r²SCAN run on Fe3MnSc2 [R-3m, no. 166], (11-23) facet finished: surface energy σ = 1.85 J/m^2